Calculated properties

Crystal  Symmetry  Theory  Orbital magnetic moment of manganese with spins along c [Bohr magnetons]  Mn orbital moment for magnetization along [110] [Bohr magnetons]  Te orbital moment for magnetization along [110] [Bohr magnetons]
AgMnOTe  P4/nmm  r2SCAN + SOC  -0.012  0.008  -0.007